Computed values

Calculations on the reaction OH(surface) + 1/2 Br2(g) → Br(surface) + 1/2 O2(g) + 1/2 H2(g) on hydroxylated monoclinic ZrO2 (001) slab, 7.5 bridging OH per nm², 1.9 OH per nm² replaced by Br (1.07 nm² surface cell) with r2SCAN+rVV10 (remark: not checked against measurements) yield a coverage-averaged reaction energy, 0 → this coverage of 1.92 eV. With RPBE//r2SCAN+rVV10, we obtain for the etch step (*Si)3CF + F(g) → (*Si)2CF2 + *Si• (F• breaking the C-Si back bond, from the C side) on fully F-passivated 4H-SiC(000-1) surface, with one F bonded to every outermost C atom (0.98 nm² surface cell) (remark: not checked against measurements; a ligand bridges two atoms, which the equation doesn't show; on the hexagonally stacked one of this polytype's two terraces) an E(product) − E(separated reactants) of 0.19 eV. Calculations on the reaction C2H4* → 2 CH2* on Al-terminated D023-ZrAl3(110) with rev-vdW-DF2 (remark: not checked against measurements) yield a ΔE_rxn (species adsorbed separately) of -0.59 eV. With r2SCAN+rVV10, we obtain for BCl3 on amorphous Ta2O5 with 4.7 OH/nm² (intact molecule, surface coverage 0.79 nm^-2) (remark: one small patch, and a learned potential made the glass; the surface is metastable, as it has a lower form) an adsorbate charge state from Bader charge analysis (net charge, electron gain negative) of -0.01 e and an adsorption-induced vacuum level shift of 1.42 eV.